We ran DFT (LDA) on γ′-TaCo$_{3}$ and found that its D(E) averaged from about 0.4 eV below to about 0.4 eV above E$_{F}$ is 1.137 states/eV per atom.